Calculated properties

Compound  Symmetry  Case  Functional  Remark  CBM effective mass [m_e]  lab value
3R delafossite YCuO2  -  at 1.5 GPa  AM05  doubtful  0.66  -
TiSn3S8  R-3m  -  r2SCAN  -  0.59  -
SnTe2O6  Pa-3  -  r2SCAN  -  0.54  -
ScGaO3  R3c  -  PBEsol  -  0.48  -
CsPbI3  P4/mbm  biaxial ε_∥ = -2%, (001) plane  PBE  -  0.20  -
Nb2O5  Pmmn  -  AM05  -  0.59  Nb2O5 (phase not stated): electron mass = 3 m_e (density-of-states)
InAl2P2As  P3m1  -  PBE+D3(BJ)  -  0.36  -
In2AlP2Sb  Imm2  -  SCAN  -  0.09  -
Li2MgSi2O6  R-3  -  GLLB-SC  -  0.53  -
Zn2Cd4SeTe5  Pmm2  -  PBEsol  -  0.06  -
LiAg3Cl2Br2  P4mm  -  PW91  -  0.26  -
BaInAs  P3m1  -  r2SCAN  -  0.45  -
LaPb2TaO6  C2/m  biaxial ε_∥ = +3%, (001) plane  PBEsol  -  0.35  -
RbLiTaNbO6  R3m  -  PBEsol  -  0.72  -
Sn5Ge3O8  P4mm  P4mm order with 50% unlike pairs  vdW-DF-cx  -  0.30  -
glaserite-type K3NaCr2O8  -  biaxial ε_∥ = -1%, (10-10) plane  PBEsol  doubtful  4.36  -
La2ScYO6  P4/mmm  -  PBEsol  -  0.71  -
LuBiTa2Se8  Cm  -  PBEsol  -  0.35  -
BiAlO3  R3m  -  PBE  -  0.31  -
MgCdZn2O4  Pm  strained +4.5% in shear between [100] and [010]  WC  -  0.16  -
ordered AlSe0.5S0.5  Pmn2_1  -  PBE  doubtful  1.45  -
BaMg2Bi2  P-3m1  -  PBE  -  0.04  -
NaScHf2O6  I-42m  at 4 GPa  optB86b-vdW  doubtful  4.12  -
GaB3N2P2  P3m1  in the AlB3N2P2 lattice  LDA  -  0.32  -